First-principles data

Task: estimate the PBE result for the fluorite-type platinum dialuminide (110) surface (Fm-3m) (10.5 Å thick film).
Answer: surface energy γ 1.32 J/m²